Calculated properties

| Formula | Symmetry | Case | Theory | Remark | ΔE_sub [eV] |
|---|---|---|---|---|---|
| CsH2I | Pmmn | sulfur atom occupying an iodine lattice site, substitution level 1/8 | rSCAN | doubtful: it includes the strain energy of another functional's geometry | 2.59 |
| W-Mo-Al compound W2MoAl8 | C2/m | indium atom occupying an aluminum lattice site (next to 7 Al and 5 W), substitution level 1/24 | r²SCAN+SOC | doubtful: it includes the strain energy of another functional's geometry | 1.31 |